First-principles data

formula; space group; case; functional; remark; result
CH₃F* on Co/Si-terminated CoSi₂(110); -; -; detailed balance with unit sticking on r²SCAN+rVV10//rev-vdW-DF2; the same calculation in rev-vdW-DF2 missed its lab check on binding energies; "desorption rate constant at 200 °C, log10(k/s⁻¹) 11.0; desorption rate constant at 300 °C, log10(k/s⁻¹) 11.5; desorption rate constant at 400 °C, log10(k/s⁻¹) 11.8"
reaction Rh(MeCp)(chd)* → Rh(chd)* + (MeCp)* on Rh(111) precovered with 7.6 CO per nm²; -; 1.57 nm² cell, chd: 1,3-cyclohexadiene; r²SCAN+rVV10//rev-vdW-DF2; "the same calculation in rev-vdW-DF2 missed its lab check on clean surfaces' barriers; any barrier to entering the layer is left out; the saddle is mainly another motion than the bond's breaking; the slab's lower magnetic state isn't used"; saddle-point energy with respect to the gaseous reactant -2.31 eV
gas-phase dissociative ionization e⁻ + SbH(iPr)2 → SbH(iPr) + iPr⁺ + 2 e⁻; -; -; ωB97M-V//ωB97X-D3(BJ); not checked against measurements; thermodynamic threshold (T = 0 K) 9.41 eV
VSi2; P6222; free-standing 0.95 nm diameter [0001] nanowire, 36 atoms per repeat, as V12Si24, 300 K, current along the wire; RPBE on rescaled r²SCAN geometries; not checked against measurements; "Sharvin conductance at a Fermi-level offset of -0.2 eV 2.30 G₀; Sharvin conductance at a Fermi-level offset of -0.1 eV 1.79 G₀; Sharvin conductance at a Fermi-level offset of +0.1 eV 2.40 G₀; Sharvin conductance at a Fermi-level offset of +0.2 eV 2.42 G₀"
amorphous In-Ga oxide (In:Ga = 2:1); -; "metal with a share of the trapped electrons at interstitial H (charge -1; with two electrons trapped on metals)"; LAK on r²SCAN geometries; "such values missed their lab check, which had only other elements; a learned potential made the glass; some sites may ionize in a larger cell; some sites aren't minima in HSE06; some sites include a lasting rearrangement of the glass; most sites are probably less stable than at charge +1"; unsigned ¹¹⁵In QCC (C_Q), avg. of the 12 sites with In–O CN of 5 242 MHz
W; Pm3̄n; Ti solute; optB86b-vdW on r²SCAN geometries; the same calculation in r2SCAN missed its lab check on differences between solutes; equilibrium activation energy for diffusion by the vacancy mechanism, relative to its most stable site 6.44 eV
rutile GeO₂; -; interstitial Fe; r²SCAN; -; "d_min(Fe–O), q = +3 1.82 Å; d_min(Fe–O), q = +1 1.84 Å"
gas-phase conversion of SiHCl₃ to SiBrCl₃ via protonolysis by HBr with release of H₂; -; -; transition-state theory with Eckart tunneling on PW6B95-D3(BJ)//ωB97X-D3(BJ); the same calculation in ωB97M-V missed its lab check on rates; "log10 rate constant (cm3 molecule-1 s-1, 100 °C, high-P limit) -36.7; log10 rate constant (cm3 molecule-1 s-1, 200 °C, high-P limit) -31.7; log10 rate constant (cm3 molecule-1 s-1, 300 °C, high-P limit) -28.4; log10 rate constant (cm3 molecule-1 s-1, 400 °C, high-P limit) -26.1"
α-cristobalite SiO2(101) with 4.9 single silanols per nm²; -; "C atom (in C8H19HfN2O2; bonded to 3 H and C; C-C 1.53 Å; one of 2 alike) of the adsorbed product of the step O-Hf(NEtMe)3* + AcOH → O-Hf(NEtMe)2(OAc)* + HNEtMe (earlier: Hf(NEtMe)4 binds at O-H and loses NEtMe as HNEtMe), coverage 0.61 per nm²"; r²SCAN ΔSCF on r²SCAN+rVV10 geometries; "not checked against measurements; the product may have lower forms"; "C 1s XPS chemical shift referenced to the C atom bonded to C and 3 H in the free AcOH molecule -1.89 eV; initial-state contribution to the C 1s core-level shift relative to C bonded to 3 H and C in gas-phase AcOH -0.75 eV; relaxation contribution to the C 1s chemical shift, referenced to carbon bonded to 3 H and one C in the free AcOH molecule -1.14 eV"
zircon-type ZrSiO₄; -; Sn incorporated on the Si sublattice; DD-RSH-CAM; -; "transition level (0/2−) above Ev 6.49 eV; transition level (0/2−) below Ec 1.51 eV"
amorphous InGaO_x (In/Ga = 1/1); -; "In atom (bonded to 4 O; to 5 O without the defect; 3.70 Å from the defect) at an O vacancy (charge 0; the missing O was bonded to 1 In and 2 Ga; nearest metals In at 1.3 Å, Ga at 1.6 Å, In at 3.5 Å, Ga at 3.5 Å and Ga at 3.5 Å)"; HSE06 on r²SCAN geometries; "such values missed their lab check, which had only other elements; a learned potential made the glass; includes a lasting rearrangement of the glass"; C_Q(¹¹⁵In) 278 MHz
EtSH adsorbed on bare tetragonal SrTiO3(001), SrO-ended; -; coverage 0.83 per nm², reacted: split into C2H5S (on Sr) and H (on O), 1 S-H bond opened; r²SCAN+rVV10; "not checked against measurements; the real surface's reconstruction is left out; other products may be lower"; adsorption energy with surface reaction, referenced to the gas-phase molecule (exothermic negative) -1.85 eV
α-Al₂O₃; -; vacancy–Ga complex (V_Al–Ga_Al), charge -2, spin 1/2, about C1 symmetry, nucleus: O with 3 Al at 1.77 to 1.85 Å, 2.71 Å from the atom with the most spin; r²SCAN on HSE06 geometries; -; "¹⁷O CQ 3.77 MHz; atomic spin population (Voronoi partitioning) 0.033 electrons"
H-adsorbed InP(110) (θ = 10.9 H/nm², initially adsorbate-free surface); -; simulation cell with a 1.47 nm² cross-section parallel to the surface; RPBE//r²SCAN+rVV10; "a rebuilt layer, which a real surface needn't reach; r2SCAN+rVV10 missed its lab check on level shifts"; E_vac(modified) − E_vac(unmodified), each relative to the potential deep in the slab -0.62 eV
β-Si₃N₄; P6₃/m; Rh incorporated on the Si sublattice, net charge -2, electron spin 3/2, roughly Cs local symmetry; DD-PBE0 on HSE06 geometries; -; "summed spin population Σρ(N) 0.74 electrons; summed spin population Σρ(Rh) 2.10 electrons; summed spin population Σρ(Si) 0.16 electrons"
Si0.5Ge0.5(100)-(2×1), with one Cl on each dimer atom; -; etch step Cl(g) → Cl (on its neighbour Si), with none of the surface's bonds parted (the first reaction of Cl• near the Ge-Si back bond of (*Si)2(*SiCl)GeCl), near the site: one Si atom starts bonded to Si at 2.35, Ge at 2.38, Ge at 2.40, Ge at 2.40 Å, 1.22 nm² cell; r²SCAN+rVV10; "not checked against measurements; one random arrangement of the alloy; without the halogen atom's spin-orbit coupling"; pre-reaction adsorption energy, negative for a bound state -0.31 eV
In-Ga-Zn oxide (amorphous, 4:1:1 metal atomic ratio); -; O atom (bonded to 4 In at 2.13 to 2.31 Å), defect-free, melt-quenched sample 6; r²SCAN with semicore states; "such values missed their lab check; a learned potential made the glass"; oxygen-17 quadrupolar coupling C_Q 2.25 MHz
gaseous SnO(OH); -; name: hydroxooxotin; binary-encounter-Bethe (BEB) theory on G0W0 levels//ωB97X-D3(BJ); not checked against measurements; "ionization rate constant Kiz for Maxwellian electrons at Te = 2 eV 1.7e-16 m³/s; ionization rate constant Kiz for Maxwellian electrons at Te = 3 eV 1.5e-15 m³/s; ionization rate constant Kiz for Maxwellian electrons at Te = 5 eV 1e-14 m³/s; ionization rate constant Kiz for Maxwellian electrons at Te = 10 eV 5.2e-14 m³/s"
charge-compensated Sr-doped tetragonal Hf₀.₅Zr₀.₅O₂ (P42/nmc) with Sr on 6.25% of cation sites and vacancies on 3.12% of O sites; -; on a (001) polar-phase template at +2% epitaxial strain, in its own energetically favored orientation, one Hf₁₅Zr₁₅Sr₂O₆₂ quasirandom configuration; PBEsol; "not checked against measurements; the tetragonal cell is distorted, and is tetragonal only on average"; calculated Eg (counting any defect levels) 3.95 eV
product complex of the gas-phase ligand exchange Cu(acac)2 + AlI3 → Cu(acac)I + Al(acac)I2; -; "doublet; acac: acetylacetonate"; ωB97X-D3(BJ); -; "Cu–O distance (bond broken in the reaction) 3.64 Å; Mayer bond order of the reaction's scissile Cu–O bond 0.00; Al–I distance (bond broken in the reaction) 4.35 Å; Mayer bond order of the reaction's scissile Al–I bond 0.02; Cu-I internuclear distance for the bond formed in going from reactants to products 2.46 Å; Mayer bond order of the Cu–I bond formed in the reaction 0.98"
zinc-blende GaAs; F-43m; S on As's site next to a vacancy of Ga, charge -1, spin 1/2, about Cs symmetry, nucleus: As with 4 Ga at 2.45 to 2.47 Å, 4.17 Å from the atom with the most spin, mean of 2 alike; HSE06; "the isotropic part lacks core polarization; in a test radical the isotropic part was over 25% off the all-electron value"; "smallest-magnitude principal value of the ⁷⁵As hyperfine tensor -2.35 MHz; ⁷⁵As hyperfine principal component A2 (ordered by magnitude) -2.59 MHz; largest-magnitude principal value of the ⁷⁵As hyperfine tensor 23.7 MHz"
aqueous conversion of [Fe(C6H15NO3)(H2O)5]³⁺ (octahedral, sextet, ligand bound by 1 alcohol O, protonated at alcohol O ×2 and amine N) to [Fe(C6H15NO3)(H2O)4]³⁺ (octahedral, sextet, ligand bound by 1 alcohol O and 1 alcohol OH, protonated at alcohol O, amine N and coordinated alcohol O); -; "balanced by liquid water; ligand, in any protonation state: triethanolamine"; r²SCAN-D4/SMD//B3LYP-D4 with no outer waters; not checked against measurements; standard Gibbs free energy change at 25 °C 18.0 kJ/mol
magnesium oxide MgO; -; N–Ga complex (N_O–Ga_Mg), charge +1, spin 1/2, about C2v symmetry, nucleus: Ga with 1 N at 1.99 Å and 5 O at 2.02 to 2.06 Å, part of the defect, 1.99 Å from the atom with the most spin; HSE06; the isotropic part lacks core polarization; "isotropic hyperfine parameter a(⁶⁹Ga) -107 MHz; b(⁶⁹Ga) (axial hf term, A∥ = a + 2b) 0.97 MHz"
amorphous GaZnO_x (Ga/Zn = 1/2); -; O atom (bonded to 1 Ga and 3 Zn at 1.84 to 2.09 Å), defect-free, melt-quenched sample 7; LAK on r²SCAN geometries; "such values missed their lab check; a learned potential made the glass"; oxygen-17 quadrupolar coupling C_Q 3.31 MHz